First-principles data

HSE06-D3(BJ)//r2SCAN+rVV10 predicts that the reaction Y* + F* + H(Me2amd)(g) → Y(Me2amd)* + HF(g) (Me2amd = N,N'-dimethylacetamidinate) at a top Y atom (originally bonded to 8 F) on YF$_3$(010) surface (in-plane supercell area: 1.66 nm2) (remark: not checked against measurements) has an energy of reaction for ligand uptake of 0.56 eV.
ωB97X-D3(BJ) predicts that gaseous Co(CO)2(NO)(CNMe)⁻ (doublet, anion of: dicarbonyl(methyl isocyanide)(nitrosyl)cobalt) has a Hirshfeld charge of the cobalt atom of -0.12 e, a lowest CO ligand charge (Hirshfeld) of -0.24 e, a most positive stockholder (Hirshfeld) charge on a single carbon monoxide ligand of -0.22 e, a Hirshfeld charge on the nitrosyl ligand of -0.39 e, a Hirshfeld charge on the methyl isocyanide ligand of -0.03 e and a Hirshfeld spin population ρ$_{spin}$(Co) of -0.66.